Computed values

We ran RPBE on rescaled r2SCAN geometries on a self-supporting film (orientation (111), thickness 1.24 nm) of TiSi<sub>2</sub> (titanium disilicide) in Fddd, #70 (shortest axis a, longest axis c, slab of 20 atomic planes terminated by Si on both sides, cut 0.28 Å above the next Si plane, top face carrying an ordered F layer at 4.4 atoms nm⁻², at 300 K with current in the [1-10] direction) (remark: not checked against measurements) and found that its conductance per unit width in the ballistic limit (Fermi energy shifted by -0.2 eV) is 7.00 G₀/nm, its conductance per unit width in the ballistic limit (Fermi energy shifted by -0.1 eV) is 6.97 G₀/nm, its conductance per unit width in the ballistic limit (Fermi energy shifted by +0.1 eV) is 6.21 G₀/nm and its conductance per unit width in the ballistic limit (Fermi energy shifted by +0.2 eV) is 5.74 G₀/nm.

We ran RPBE on rescaled r2SCAN geometries on a self-supporting film (orientation (10-10), thickness 1.2 nm) of IrAl<sub>3</sub> in P6<sub>3</sub>/mmc, #194 (10 atomic layers thick, Al-terminated top and bottom, current in the [1-210] direction at 300 K) (remark: not checked against measurements; partly reconstructed from the ideal cut) and found that its ballistic conductance per unit width is 5.38 G₀/nm, its specific ballistic conductance G<sub>b</sub>/A is 0.343 ×10¹⁵ S/m², its (G<sub>bal</sub>/A)/(G<sub>bal</sub>/A)_bulk is 1.32 and its bulk-normalized conductivity (CRTA, same τ as bulk) is 1.14.

We ran RPBE on rescaled r2SCAN geometries on a self-supporting film (orientation (0001), thickness 2.99 nm) of Ru (ruthenium) in P6<sub>3</sub>/mmc, #194 (14 atomic planes, ordered array of 7.9 F adatoms per nm² on the upper surface, at 300 K, current flow in the [11-20] direction) (remark: not checked against measurements) and found that its conductance per unit width in the ballistic limit (Fermi energy shifted by -0.2 eV) is 48.8 G₀/nm, its conductance per unit width in the ballistic limit (Fermi energy shifted by -0.1 eV) is 49.6 G₀/nm, its conductance per unit width in the ballistic limit (Fermi energy shifted by +0.1 eV) is 51.5 G₀/nm and its conductance per unit width in the ballistic limit (Fermi energy shifted by +0.2 eV) is 51.9 G₀/nm.

We ran PBEsol + non-self-consistent spin-orbit coupling on rescaled r2SCAN geometries on a self-supporting film (orientation (001), thickness 1.79 nm) of PtSi (platinum silicide) in Pnma, #62 (atomic layers: 24, termination: Si on Pt (both faces), unrelaxed first interlayer spacing: 0.66 Å, temperature: 300 K, current direction: [010]) (remark: not checked against measurements) and found that its ballistic conductance per unit width is 10.1 G₀/nm, its specific ballistic conductance G<sub>b</sub>/A is 0.439 ×10¹⁵ S/m², its (G<sub>bal</sub>/A)/(G<sub>bal</sub>/A)_bulk is 1.08 and its bulk-normalized conductivity (CRTA, same τ as bulk) is 0.918.

We ran PBEsol + non-self-consistent spin-orbit coupling on rescaled r2SCAN geometries on a self-supporting film (orientation (100), thickness 0.73 nm) of AlPt in P2<sub>1</sub>3, #198 (6 at. layers, each face Al/Pt-term. and cut 0.92 Å above next Al/Pt layer, ordered O(ads) on top face, 4.2 at./nm², T = 300 K, I ∥ lower-conductance in-plane <100>) (remark: not checked against measurements) and found that its ballistic conductance per unit width is 2.66 G₀/nm, its specific ballistic conductance G<sub>b</sub>/A is 0.282 ×10¹⁵ S/m², its (G<sub>bal</sub>/A)/(G<sub>bal</sub>/A)_bulk is 1.43, its bulk-normalized conductivity (CRTA, same τ as bulk) is 0.781 and its ballistic conductance relative to the clean film along the same crystal direction is 0.648.

When a self-supporting film (orientation (01-11), thickness 0.7 nm) of Ta<sub>2</sub>N (ditantalum nitride) in P-3m1, #164 (atomic layers: 9, termination: Ta on N (both faces), unrelaxed first interlayer spacing: 0.18 Å, temperature: 300 K, current direction: [2-1-10]) is calculated with PBEsol + non-self-consistent spin-orbit coupling on rescaled r2SCAN geometries (remark: not checked against measurements), the ballistic conductance per unit width is 3.94 G₀/nm, the specific ballistic conductance G<sub>b</sub>/A is 0.437 ×10¹⁵ S/m², the (G<sub>bal</sub>/A)/(G<sub>bal</sub>/A)_bulk is 0.667 and the bulk-normalized conductivity (CRTA, same τ as bulk) is 0.460.

We ran RPBE on rescaled r2SCAN geometries on a self-supporting film (orientation (100), thickness 0.23 nm) of HfN (hafnium nitride) in Fm-3m, #225 (1 atom thick, at 300 K, current in the [011] direction) (remark: not checked against measurements; functionals differ widely on its moments) and found that its conductance per unit width in the ballistic limit (Fermi energy shifted by -0.2 eV) is 2.77 G₀/nm, its conductance per unit width in the ballistic limit (Fermi energy shifted by -0.1 eV) is 3.22 G₀/nm, its conductance per unit width in the ballistic limit (Fermi energy shifted by +0.1 eV) is 3.53 G₀/nm and its conductance per unit width in the ballistic limit (Fermi energy shifted by +0.2 eV) is 3.66 G₀/nm.

We ran PBEsol on rescaled r2SCAN geometries on a self-supporting film (orientation (101), thickness 0.36 nm) of Al<sub>3</sub>Os<sub>2</sub> in I4/mmm, #139 (6 atomic layers, symmetric Al termination, as-cut d<sub>12</sub> = 0.59 Å to the subsurface Al layer, T = 300 K, I ∥ [1-1-1]) (remark: not checked against measurements) and found that its conductance per unit width in the ballistic limit (Fermi energy shifted by -0.2 eV) is 1.06 G₀/nm, its conductance per unit width in the ballistic limit (Fermi energy shifted by -0.1 eV) is 1.09 G₀/nm, its conductance per unit width in the ballistic limit (Fermi energy shifted by +0.1 eV) is 1.42 G₀/nm and its conductance per unit width in the ballistic limit (Fermi energy shifted by +0.2 eV) is 1.06 G₀/nm.